## hexagonal SiC [P6₃/mmc], at 10 GPa
non-SCC DFTB (tight binding) results
enthalpy relative to the zinc-blende phase: 1191 meV atom⁻¹